First-principles data

Compound & Symmetry & System & Functional & Mean atomic volume [Å3/atom] \\
\hline
delta-Ni2Al3 & - & - & EAM (force field) & 13.4 \\
Pd4Se & No. 114 & -3% biaxial strain in the (001) plane & PET-OMat-S (machine-learned potential) & 16.0 \\
PbSnGe2 & No. 26 & - & r2SCAN meta-GGA & 30.2 \\
LuCsSeTe & No. 160 & - & PET-MAD-S 1.6 (machine-learned potential) & 34.5 \\